Formula	Case	Theory	Remark	Zinc-67 quadrupolar coupling C_Q [MHz]
amorphous InGaZnO4	Zn atom (bonded to 5 O; 3.62 Å from the defect) at an O vacancy (charge 0; the missing O was bonded to 3 In and 1 Ga; nearest metals Ga at 1.4 Å, In at 1.9 Å, In at 2.2 Å, In at 2.6 Å and Ga at 3.4 Å)	HSE06 on r²SCAN geometries	such values missed their lab check; a learned potential made the glass	25.6